First-principles data

r²SCAN gives BaY2ZnO5 (No. 62) a static relative permittivity of 19.3. In experiments on it, the static permittivity is 15.4 (ceramic, at 10 GHz).
r²SCAN+U predicts that MnV(PO4)2F2 (No. 2) (at 300 K) has a lattice component of thermal conductivity (κl) of 6.3 W m-1 K-1, a κL (isotopically pure) of 6.3 W m-1 K-1, a phonon thermal conductivity for a grain size of 100 nm of 4.7 W m-1 K-1, a lattice thermal diffusivity (D_lat) of 2.7 mm²/s, an isochoric volumetric heat capacity of 2.33 MJ/(m³ K) and a heat-capacity-weighted mean anharmonic linewidth relative to frequency (%) of 1.8.
r²SCAN with spin–orbit coupling predicts that mobile electrons in Cu2HgSnTe2S2 (No. 5) (remark: The undoped crystal's own electrons and holes change the coefficient by 10 μV/K or more up to 10¹⁸ per cm³ at 300 K, up to 10¹⁹ at 600 K and up to 10²⁰ at 900 K, and the second set's often at heavier doping and lower temperature too. Those values hang on the gap, and on giving electrons and holes the same relaxation time. r2SCAN usually makes a gap too narrow. HSE06 gives these bands a gap of 0.51 eV) has a thermopower S with 1e+18 carriers/cm³ at 600 K of -108 μV K⁻¹, a thermopower S with 1e+19 carriers/cm³ at 600 K of -148 μV K⁻¹ and a thermopower S with 1e+20 carriers/cm³ at 600 K of -103 μV K⁻¹.
HSE06 with spin–orbit coupling predicts that holes in ZnGaAlTeSe3 (No. 1) has a (S²σ/τ)_max at T = 300 K subject to abs(S) ≥ 100 μV/K of 6.8 ×10¹⁰ W/(m K² s).
r²SCAN+rVV10 gives Hg3ZrS2Cl6 (P21/c) a mean Hg on-site force constant of 119 N/m, a mean Zr on-site force constant of 218 N/m, a mean S on-site force constant of 164 N/m and a mean Cl on-site force constant of 67 N/m.
HSE06 with spin–orbit coupling predicts that holes in ScSe2 (C2/m) has a (S²σ/τ)_max at T = 600 K subject to abs(S) ≥ 100 μV/K of 15 ×10¹⁰ W/(m K² s).
r²SCAN with spin–orbit coupling predicts that holes in LaGaOSe2 (No. 29) has a thermopower S with 1e+18 carriers/cm³ at 300 K of 438 μV K⁻¹, a thermopower S with 1e+19 carriers/cm³ at 300 K of 247 μV K⁻¹, a thermopower S with 1e+20 carriers/cm³ at 300 K of 99 μV K⁻¹ and a thermopower S with 1e+21 carriers/cm³ at 300 K of 46 μV K⁻¹.
r²SCAN with spin–orbit coupling gives Zn2GeTe4 (I-42m) (remark: The undoped crystal's own electrons and holes change the coefficient by 10 μV/K or more up to 10¹⁸ per cm³ at 600 K and up to 10¹⁹ at 900 K, and the second set's often at heavier doping and lower temperature too. Those values hang on the gap, and on giving electrons and holes the same relaxation time. r2SCAN usually makes a gap too narrow. HSE06 gives these bands a gap of 0.88 eV) a thermopower S (undoped, a direction, 300 K) of -57 μV K⁻¹, a thermopower S (undoped, a direction, 600 K) of -10 μV K⁻¹, a thermopower S (undoped, a direction, 900 K) of -8 μV K⁻¹, a c-axis Seebeck coefficient αc (undoped, T = 300 K) of 70 μV K⁻¹, a c-axis Seebeck coefficient αc (undoped, T = 600 K) of 72 μV K⁻¹ and a c-axis Seebeck coefficient αc (undoped, T = 900 K) of 88 μV K⁻¹.
r²SCAN predicts that HoAlO3 (Pnma) has a nearest-neighbour bond length d(Al–O) of 1.90 angstrom and a nearest-neighbour bond length d(Ho–O) of 2.23 angstrom.
r²SCAN with spin–orbit coupling predicts that mobile electrons in Hg2CdTe2Se (No. 36) (remark: The undoped crystal's own electrons and holes change the coefficient by 10 μV/K or more up to 10¹⁸ per cm³ at 300 K, up to 10¹⁸ at 600 K and up to 10¹⁹ at 900 K, and the second set's often at heavier doping and lower temperature too. Those values hang on the gap, and on giving electrons and holes the same relaxation time. r2SCAN can close a real gap. HSE06 gives these bands a gap of 0.25 eV) has a thermopower S with 1e+18 carriers/cm³ at 600 K of -85 μV K⁻¹ and a thermopower S with 1e+19 carriers/cm³ at 600 K of -76 μV K⁻¹.
r²SCAN with spin–orbit coupling predicts that holes in yttrium indium oxide (No. 167) has a (PF/τ)_max (300 K) of 33 ×10¹⁰ W/(m K² s), a (PF/τ)_max (600 K) of 56 ×10¹⁰ W/(m K² s) and a (PF/τ)_max (900 K) of 66 ×10¹⁰ W/(m K² s).
r²SCAN with spin–orbit coupling gives mobile electrons in zinc oxide (No. 216) a thermopower S with 1e+18 carriers/cm³ at 300 K of -279 μV K⁻¹, a thermopower S with 1e+19 carriers/cm³ at 300 K of -112 μV K⁻¹ and a thermopower S with 1e+20 carriers/cm³ at 300 K of -31 μV K⁻¹.
r²SCAN with spin–orbit coupling predicts that Sr2SnS3 (Immm) has a Seebeck coefficient S (undoped, DOS scattering, 900 K) of -560 μV K⁻¹.
r²SCAN predicts that RuGa2 (No. 70) (at 600 K) has a cubic anharmonic force as a percentage of the harmonic force at classical thermal displacements of 20, a % of heat-carrying phonon scattering from 4ph processes of 14 and a coherences' conductivity κC as a percentage of total lattice thermal conductivity of 9.
r²SCAN predicts that MgCr5S8 (No. 119) (at 600 K) has a phononic part of the thermal conductivity for heat flow along the crystallographic a axis of 6.0 W m-1 K-1, a lattice thermal conductivity along the b axis of 6.0 W m-1 K-1 and a phonon thermal conductivity parallel to c of 4.8 W m-1 K-1.
r²SCAN+U and HSE06 predicts that CsCrP2O7 (P21/c) has an ε∞ of 2.85, a vibrational part of the static dielectric constant of 3.56, an optical index n of 1.69, a double refraction of 0.017, a sub-gap reflectivity R of 0.066 and a high-frequency polarizability α∞ of 14.0 Å³ per formula unit.
r²SCAN+rVV10 predicts that InGeTe3 (No. 148) has a mean In on-site force constant of 70 N/m, a mean Ge on-site force constant of 184 N/m and a mean Te on-site force constant of 90 N/m.
r²SCAN with spin–orbit coupling predicts that holes in beta-iron disilicide (remark: The undoped crystal's own electrons and holes change the coefficient by 10 μV/K or more up to 10¹⁹ per cm³ at 900 K, and the second set's often at heavier doping and lower temperature too. Those values hang on the gap, and on giving electrons and holes the same relaxation time. HSE06 gives these bands a gap of 1.60 eV) has a (S²σ/τ)_max at T = 300 K subject to abs(S) ≥ 100 μV/K of 9.8 ×10¹⁰ W/(m K² s).
r²SCAN gives half-Heusler ErAuSn (F-43m) (at 300 K) a lattice component of thermal conductivity (κl) of 7.5 W m-1 K-1, a κL (isotopically pure) of 7.6 W m-1 K-1, a phonon thermal conductivity for a grain size of 100 nm of 4.2 W m-1 K-1, a lattice thermal diffusivity (D_lat) of 4.5 mm²/s, an isochoric volumetric heat capacity of 1.66 MJ/(m³ K) and a heat-capacity-weighted mean anharmonic linewidth relative to frequency (%) of 0.68.
r²SCAN+rVV10 and r²SCAN predicts that ZnInAlTeSe3 (P1) (remark: signs depend on the cell's orientation) has a piezoelectric modulus d21 of -0.1 pC/N, a piezoelectric modulus d22 of -0.6 pC/N, a piezoelectric modulus d23 of 1.0 pC/N, a piezoelectric modulus d24 of 0.7 pC/N, a piezoelectric modulus d25 of 4.7 pC/N and a piezoelectric modulus d26 of -0.6 pC/N.
r²SCAN gives Ba3In4O9 (No. 155) a phonon frequency ω of the mode with the highest Raman intensity of 436 cm⁻¹, a % of total integrated Raman intensity in the dominant peak of 41, a scattering efficiency of the most intense Raman band of 89 ×10⁻⁹ per cm per sr, a total Raman scattering efficiency S of 210 ×10⁻⁹ per cm per sr and an average electronic dielectric constant of 4.31.
r²SCAN and r²SCAN+rVV10 predicts that Se2S (No. 5) (remark: signs depend on the cell's orientation) has an ionic contribution to the electro-optic coefficient r61 of 2.42 pm/V, an ionic contribution to the electro-optic coefficient r12 of 2.04 pm/V, an ionic contribution to the electro-optic coefficient r22 of 0.94 pm/V, an ionic contribution to the electro-optic coefficient r43 of 1.25 pm/V, an ionic contribution to the electro-optic coefficient r63 of 1.57 pm/V and an ionic contribution to the electro-optic coefficient r32 of 0.41 pm/V.
r²SCAN predicts that Zr2Ni2AlBi (No. 122) (at 600 K) has an a-axis lattice thermal conductivity of a single 100 nm grain of 3.2 W m-1 K-1, a κL along b in a single 100 nm grain of 3.2 W m-1 K-1 and a c-axis κph within one 100 nm crystallite of 2.5 W m-1 K-1.
r²SCAN with spin–orbit coupling predicts that mobile electrons in ScZrTaO6 (No. 102) has a thermopower S with 1e+18 carriers/cm³ at 900 K of -813 μV K⁻¹, a thermopower S with 1e+19 carriers/cm³ at 900 K of -615 μV K⁻¹, a thermopower S with 1e+20 carriers/cm³ at 900 K of -417 μV K⁻¹ and a thermopower S with 1e+21 carriers/cm³ at 900 K of -220 μV K⁻¹.